Calculated properties

Q: What does r2SCAN+rVV10 give for BaSc2Sb2O in P4/mmm, No. 123?
A: The states at Fermi level with spin-orbit coupling is 0.15 per eV per atom.

Task: estimate the r2SCAN result for YPtAgAu in F-43m.
Answer: states at Fermi level with spin-orbit coupling 0.35 per eV per atom

Task: estimate the r2SCAN+rVV10 result for Sr4AuBi2 in R-3m.
Answer: states at Fermi level with spin-orbit coupling 0.58 per eV per atom

Task: estimate the r2SCAN+rVV10 result for rubidium potassium europium iodide (Rb2KEuI6) in C2/m, No. 12.
Answer: states at Fermi level with spin-orbit coupling 0.37 per eV per atom

Task: estimate the r2SCAN result for the Ti-W-Ir compound Ti4WIr3 in I4/mmm, No. 139.
Answer: states at Fermi level with spin-orbit coupling 0.50 per eV per atom and cohesive energy with spin-orbit coupling 6.46 eV/atom

Q: What does r2SCAN give for the Ta-Pd-Al compound TaPdAl in I4mm, No. 107?
A: The states at Fermi level with spin-orbit coupling is 0.36 per eV per atom.

Task: estimate the r2SCAN result for the Sc-Rh-Pt-Cu compound ScRhPtCu in F-43m, No. 216.
Answer: states at Fermi level with spin-orbit coupling 0.52 per eV per atom and cohesive energy with spin-orbit coupling 5.26 eV/atom

Task: estimate the r2SCAN+U result for manganese zirconium tantalum oxide (Mn2ZrTaO8) in Cmmm, No. 65.
Answer: states at Fermi level with spin-orbit coupling 0.15 per eV per atom

Task: estimate the r2SCAN result for ordered Ba0.5Ca0.5PtSn2 in Amm2, No. 38.
Answer: states at Fermi level with spin-orbit coupling 0.34 per eV per atom

Task: estimate the r2SCAN+U result for potassium iron iridium oxide (K2FeIrO6) in Fm-3m, No. 225.
Answer: states at Fermi level with spin-orbit coupling 0.39 per eV per atom

Task: estimate the r2SCAN result for Mg2CoSn in P63/mmc.
Answer: states at Fermi level with spin-orbit coupling 0.46 per eV per atom

Q: What does r2SCAN give for tantalum niobium vanadium nitride (TaNb2VN) in P4/mmm, No. 123?
A: The states at Fermi level with spin-orbit coupling is 0.42 per eV per atom and the cohesive energy with spin-orbit coupling is 6.54 eV/atom.

Q: What does r2SCAN give for niobium platinum nitride (Nb3Pt2N) in P4132, No. 213?
A: The states at Fermi level with spin-orbit coupling is 0.66 per eV per atom and the cohesive energy with spin-orbit coupling is 6.59 eV/atom.

Q: What does r2SCAN give for the Cr-Rh-Pt compound Cr2RhPt9 in P4/mmm, No. 123?
A: The states at Fermi level with spin-orbit coupling is 1.26 per eV per atom and the cohesive energy with spin-orbit coupling is 5.10 eV/atom.

Q: What does r2SCAN give for the Ni-Pt-Cu compound Ni5Pt2Cu in I4/mmm, No. 139?
A: The states at Fermi level with spin-orbit coupling is 1.15 per eV per atom and the cohesive energy with spin-orbit coupling is 4.63 eV/atom.

Q: What does r2SCAN give for palladium platinum antimonide (PdPtSb) in Pnma, No. 62?
A: The states at Fermi level with spin-orbit coupling is 0.48 per eV per atom.